Calculated properties

formula	case	method	remark	formation energy E_f with respect to solid iridium and gaseous CH₄ and H₂ [eV]
Ir(cyclo[CCHCHCHCH])(cod) adsorbed on Ir(111)	cod: 1,5-cyclooctadiene	r2SCAN+rVV10//rev-vdW-DF2	the same calculation in rev-vdW-DF2 missed its lab check	11.97